At the r²SCAN+rVV10 level, a neutral Ba vacancy in Ba3Zn2As4 [C2/m] (site 2a at 0 0 0, Ba-rich) shows an E_form of 3.8 eV. According to r²SCAN, a neutral cobalt vacancy in Heusler SnTiCo₂ (Co-rich limit) has an E_form of 0.8 eV. According to r²SCAN, a neutral tantalum vacancy in VTaO₅ [P2₁/c, No. 14] (lattice site 4e, (x, y, z) = (0.06, 0.25, 0.36), at the Ta-rich chemical potential) has an E_form of 15.9 eV. At the r²SCAN level, a neutral O vacancy in MgNb2O6 [Pbcn] (site 8d at 0.1 0.39 0.07, O-rich) shows an E_form of 6.0 eV. At the r²SCAN level, a neutral neodymium vacancy in Al₉Co₃Nd₂ [Cmcm, No. 63] (Nd-rich limit) shows an E_form of 3.1 eV. According to r²SCAN, a neutral In vacancy in YInO3 [P63cm] (In-rich) has an E_form of 8.4 eV. According to r²SCAN+rVV10, a neutral Te vacancy in AsTe [Fm-3m] (Te-rich) has an E_form of -0.1 eV. At the r²SCAN level, a neutral silicon vacancy in cordierite (Al₄Mg₂Si₅O₁₈) (4a position, fractional coordinates 0, 0, 0.25, silicon-rich environment) shows an E_form of 14.5 eV. At the r²SCAN level, a neutral scandium vacancy in scandium carbodiimide (Sc₂(CN₂)₃) [R-3c, No. 167] (Sc-rich limit) shows an E_form of 11.6 eV. At the r²SCAN level, a neutral sulfur vacancy in β-V₃S (S-rich limit) shows an E_form of 3.8 eV. According to r²SCAN, a neutral platinum vacancy in PtLaCa₂Sr [P4/mmm, No. 123] (Pt-rich limit) has an E_form of 2.8 eV. According to r²SCAN, a neutral B vacancy in MgB2C2 [Cmce] (site 8e at 0.25 0.09 0.25, B-rich) has an E_form of 4.7 eV. According to r²SCAN, a neutral chromium vacancy in CrMg₁₅ [P-6m2, No. 187] (Cr-rich limit) has an E_form of 0.3 eV. At the r²SCAN level, a neutral oxygen vacancy in DySeO₃Cl [Pnma, No. 62] (4c position, (x, y, z) = (0.25, 0.25, 0.82), oxygen-rich environment) shows an E_form of 3.2 eV. According to r²SCAN, a neutral tellurium vacancy in copper ditelluride (CuTe₂) [Pa-3, No. 205] (Te-rich limit) has an E_form of 0.6 eV. According to r²SCAN, a neutral tellurium vacancy in ZrGeTe [P4/nmm, No. 129] (Te-rich limit) has an E_form of 3.2 eV. According to r²SCAN, a neutral oxygen vacancy in KNOF₂ [Pnma, No. 62] (O-rich limit) has an E_form of 4.1 eV. At the r²SCAN level, a neutral cobalt vacancy in Heusler SnZrCo₂ [Fm-3m, No. 225] (Co-rich limit) shows an E_form of 0.7 eV. At the r²SCAN level, a neutral nickel vacancy in InNiLa [P-62m, No. 189] (2d (1/3, 2/3, z) with z = 0.5, Ni-rich chemical potentials) shows an E_form of 0.5 eV. According to r²SCAN, a neutral copper vacancy in wurtzite-stannite copper zinc silicon selenide (Cu-rich limit) has an E_form of 0.0 eV. At the r²SCAN level, a neutral oxygen vacancy in antiperovskite SnCa₃O (O-rich limit) shows an E_form of 7.1 eV. At the r²SCAN level, a neutral zirconium vacancy in ZrScN₂ [P4/mmm, No. 123] (Zr-rich limit) shows an E_form of 4.0 eV. According to r²SCAN, a neutral platinum vacancy in PtLaCaGe₂ [C2/m, No. 12] (Pt-rich limit) has an E_form of 2.3 eV. According to r²SCAN, a neutral calcium vacancy in ordered Sr₀.₈Ca₀.₂O [I4/m, No. 87] (Ca-rich limit) has an E_form of 8.5 eV.